Computed values

According to ωB97M-V/SMD//B3LYP-D4, the first transition state in the aqueous cleavage of the In-N bond of InF2(H2O)-NHIn(OH)2(H2O) (a cluster model of InN) by HF2⁻ (3 further explicit waters, etchant at 1 mol/L, a path on which the metal first binds the new group; at this point: In-F forms and In-O breaks) has an In(central)–N(leaving) Wiberg index of 0.45, a partial charge on the central In from IAO population analysis of 1.58 e, a leaving N atom charge (IAO) of -1.01 e and a forming-bond In–F Wiberg index of 0.17.